Computed values

Formula	System	Method	Remark	⁶⁷Zn quadrupolar coupling constant C_Q [MHz]	Asymmetry parameter of the nuclear quadrupole interaction
low-density non-crystalline InGaZnO4 (mass density 5.24 g/cm³)	Zn atom (bonded to 4 O; 2.14 Å from the defect) at an O vacancy holding one H (charge +1; as H on metal; the missing O was bonded to 1 Ga and 2 Zn; nearest metals Ga at 1.6 Å, Zn at 2.0 Å, Zn at 2.1 Å, Zn at 3.4 Å and Ga at 3.6 Å)	DFT-r2SCAN	such values missed their lab check; a learned potential made the glass	29.4	0.69